HISS gives near-interfacial V_O defect with one Cl atom added, a-SiO₂ on a-InGaZnO₄ (a-InGaZnO₄ side of interface 1, d = 0.8 Å) (remark: one site in one model; a lower structure may be missing; not checked against measurements) a binding energy E_b referenced to an isolated Cl atom, positive for a bound state, with the defect charge unchanged at +2 of 0.81 eV, an E_b(Cl) at E_F = E_V of a-InGaZnO₄ (vs. free Cl atom, E_b > 0 means bound) of 1.30 eV, a dissociation energy for release of a free Cl atom, E_F at midgap of a-InGaZnO₄ of 1.73 eV and a binding energy E_b referenced to an isolated Cl atom, positive for a bound state, for the Fermi level at the conduction band minimum of amorphous InGaZnO₄ of 3.51 eV.